DFT results

calcium ferrite-type MgAl2O4 (Pnma), holes | HSE06 + spin-orbit coupling | Seebeck coefficient at 900 K (doping 1e+18 per cm³): 850 μV/K | Seebeck coefficient at 900 K (doping 1e+19 per cm³): 651 μV/K | Seebeck coefficient at 900 K (doping 1e+20 per cm³): 453 μV/K | Seebeck coefficient at 900 K (doping 1e+21 per cm³): 255 μV/K
molybdenum sulfide selenide (No. 164), absolute temperature 300 K | r²SCAN+rVV10 | lattice thermal conductivity (a): 66 W/(m K) | lattice thermal conductivity (b): 66 W/(m K) | lattice thermal conductivity (c): 2.5 W/(m K)
tricalcium arsenate (No. 166) | r2SCAN (remark: has imaginary modes) | electronic permittivity: 3.23 | refractive index: 1.80 | birefringence: 0.022 | reflectance below the gap: 0.081 | electronic polarisability: 16.6 Å³ per formula unit | highest polar longitudinal frequency: 979 cm-1
LaYO2(O2) (Cm) | r2SCAN | elastic constant (C11): 198 GPa | elastic constant (C12): 128 GPa | elastic constant (C13): 97.3 GPa | elastic constant (C22): 212 GPa | elastic constant (C23): 108 GPa | elastic constant (C33): 202 GPa
Cs2Sb3O(PO4)3 (P-1), at 300 K | r2SCAN | frequency below which heat is carried in 100 nm grains (50%): 29 cm-1 | frequency below which heat is carried in 100 nm grains (90%): 243 cm-1
magnesium silicon phosphide (No. 33) | r2SCAN | elastic constant (C11): 125 GPa | elastic constant (C12): 65.1 GPa | elastic constant (C13): 37.7 GPa | elastic constant (C22): 130 GPa | elastic constant (C23): 53.6 GPa | elastic constant (C33): 142 GPa
gallium triiodide (No. 14) | r²SCAN+rVV10 | isochoric specific heat at 298 K: 0.215 J/(g K)
Ba3SrSi2 (No. 26), electron carriers | HSE06 + spin-orbit coupling | Seebeck coefficient at 600 K (doping 1e+18 per cm³): -495 μV/K | Seebeck coefficient at 600 K (doping 1e+19 per cm³): -321 μV/K | Seebeck coefficient at 600 K (doping 1e+20 per cm³): -150 μV/K | Seebeck coefficient at 600 K (doping 1e+21 per cm³): -69 μV/K
rock-salt lanthanum nitride (No. 225) | r²SCAN + spin-orbit coupling (remark: The undoped crystal's own electrons and holes change the coefficient by 10 μV/K or more up to 10¹⁹ per cm³ at 300 K, up to 10²⁰ at 600 K and up to 10²⁰ at 900 K, and the second set's often at heavier doping and lower temperature too. Those values, of which some even have their sign reversed, hang on the gap, and on giving electrons and holes the same relaxation time. r2SCAN usually makes a gap too narrow. HSE06 gives these bands a gap of 0.65 eV) | undoped Seebeck coefficient with scattering by density of states (300 K): -231 μV/K | undoped Seebeck coefficient with scattering by density of states (600 K): -158 μV/K | undoped Seebeck coefficient with scattering by density of states (900 K): -134 μV/K
SmPtAs (P63/mmc) | r2SCAN | plasma energy: 2.6 eV | root mean square Fermi speed: 0.45 ×10⁶ m/s | coupling weighted logarithmic mean phonon energy: 10 meV | coupling weighted root mean square phonon energy: 13 meV | lambda times mean square phonon energy: 46 meV² | phonon energy below which half of lambda lies: 11 meV
α-tantalum hemicarbide (No. 164), absolute temperature 600 K | r2SCAN | cubic forces at classical thermal displacements percent of harmonic: 15 | four phonon percent of heat carrying phonons scattering: 25 | tunnelling percent of conductivity: 0.00
Eu2GeSe4 (No. 4) | PBEsol+U (remark: without LO-TO splitting) | top optical phonon: 287 cm⁻¹
copper(II) pyrovanadate (No. 2), absolute temperature 600 K | r2SCAN | cubic forces at classical thermal displacements percent of harmonic: 22 | four phonon percent of heat carrying phonons scattering: 26 | tunnelling percent of conductivity: 44
MnInTaO6 (No. 102) | r²SCAN+U and HSE06 | largest shear thickness coupling k2: 0.6 % | largest clamped film e31f: 0.38 C/m² | largest harvesting figure: 0.76 GPa
Zr2Pd2AlBi (No. 122), hole transport | HSE06 + spin-orbit coupling | highest power factor over relaxation time (with a coefficient of at least 100 microvolt per K, 300 K): 14 ×10¹⁰ W/(m K² s)
C3H12Li2N6O7S (No. 15) | r²SCAN+rVV10 (remark: without LO-TO splitting) | top optical phonon: 3597 cm⁻¹